DFT results

reaction Co(CH3C(O)CHC(CH2)O)(acac)2* → Co(acac)2* + CH3C(O)CHC(CH2)O* on Co(0001), acac: acetylacetonate by harmonic transition-state theory on r2SCAN+rVV10//rev-vdW-DF2 (remark: the same calculation in rev-vdW-DF2 missed its lab check on barriers; its magnetic state may differ from rev-vdW-DF2's; close to its periodic image, so may depend on the cell's size; only an estimate, as no saddle converged) -> lg(k_fwd/s⁻¹) at 200 °C -7.7, lg(k_fwd/s⁻¹) at 300 °C -4.4, lg(k_fwd/s⁻¹) at 400 °C -2.1, common logarithm of the rate constant of the back reaction in s⁻¹ per site, at 300 °C and unit coverages -1.4
cleavage of CHC* into C2* + H* on a D0₂₃ ZrAl3(110) slab terminated by Al by harmonic transition-state theory on RPBE//rev-vdW-DF2 -> lg(k_fwd/s⁻¹) at 200 °C 4.8, lg(k_fwd/s⁻¹) at 300 °C 6.3, lg(k_fwd/s⁻¹) at 400 °C 7.4, common logarithm of the rate constant of the back reaction in s⁻¹ per site, at 300 °C and unit coverages 8.2